First-principles data

rock-salt RbCl (Fm-3m), holes by r²SCAN with spin–orbit coupling => maximum PF/τ at 300 K 23 ×10¹⁰ W/(m K² s), maximum PF/τ at 600 K 39 ×10¹⁰ W/(m K² s), maximum PF/τ at 900 K 39 ×10¹⁰ W/(m K² s)